| Formula | Symmetry | Case | Method | Superconducting temperature with 0.02 electrons per atom in r2SCAN [K] | Superconducting temperature by anisotropic theory with 0.02 electrons per atom in r2SCAN [K] | Electron-phonon coupling λ with 0.02 electrons per atom in r2SCAN | Logarithmic mean energy of the phonons that couple with 0.02 electrons per atom in r2SCAN [meV] |
|---|---|---|---|---|---|---|---|
| silicon monotelluride | Cmc21, orthorhombic | carriers: electrons, per-atom: 0.02 | r²SCAN | 0.6 | 0.7 | 0.43 | 8.6 |